Calculations on a (101) slab of HfTi2Al4 [I4/mmm] (8.3-Å-thick slab) with GGA-PBEsol yield a work function of 4.42 eV.